Crystal  Symmetry  Case  Theory  Remark  Result
ZrNbCAs  P-3m1  P-3m1 order with 15% unlike pairs  DFT (PBEsol)  -  density of states within about 0.4 eV of the Fermi level 0.382 states/eV per atom
4Hc-TaSe2  P63mc  +4.5% shear strain between [11-20] and [0001]  BEEF-vdW  -  density of states within about 0.4 eV of the Fermi level 0.660 states/eV per atom; energy relative to the unstrained cell 0.542 meV/atom; shear stress 0.148 GPa
Mn2Fe4PdNi5  Pmm2  -  r2SCAN meta-GGA  doubtful: it relaxed to a cell whose proportions differ from the given one's by over 8%  density of states within about 0.4 eV of the Fermi level 0.588 states/eV per atom; spin polarisation near the Fermi level -50.67 %; largest spin moment on one atom 3.890 μB
Fe5Mn6Ge  Immm  -  r2SCAN meta-GGA  -  density of states within about 0.4 eV of the Fermi level 0.634 states/eV per atom; spin polarisation near the Fermi level -49.07 %; largest spin moment on one atom 3.578 μB